Computed values

bare (111) face of platinum, reaction HfCl4 → HfCl3* + Cl* at a full inhibitor layer of (dimethylamino)trimethylsilane (bound by SiMe3(NMe2) → SiC5H14N* + ½ H2; 1.8 per nm²), less one molecule per cell,, 1.67 nm² surface unit cell by r²SCAN+rVV10 (remark: an unconfirmed saddle) → Bader atomic charge of the Pt atom taking part in the reaction, at the transition state 0.12 e, Bader atomic charge of the Hf atom taking part in the reaction, at the transition state 2.28 e, Bader atomic charge of the Cl atom taking part in the reaction, at the transition state -0.45 e